formula; case; theory; remark; result
α-cristobalite SiO2(101) with 4.9 single silanols per nm²; band of the bend of OH bonded to Si (3 modes per cell) at the reacting site before the step O-HfCl3* + N2H4 → O-HfCl2(NHNH2)* + HCl (earlier: HfCl4 binds at O-H and loses Cl as HCl), 1.6 nm² cell; DFT-PBEsol; such values missed their lab check in r2SCAN+rVV10; harmonic vibrational frequency (intensity-weighted average) 875 cm^-1
Si; chlorine in an interstitial position adjacent to a substitutional carbon dopant (Clᵢ–C_{Si}), charge +1, C1 symmetry, local vibrational mode: the highest of 3, mainly a stretch of Si-C; DFT-r2SCAN; -; "harm. freq. 670 cm^-1; ω_harm (64-site cell, 1 k-point) 653 cm^-1; harmonic LVM frequency (defect carbon as ¹³C instead of ¹²C) 650 cm^-1; harmonic frequency with one ²⁸Si atom 1.93 Å from the defect's C replaced by ³⁰Si 667 cm^-1"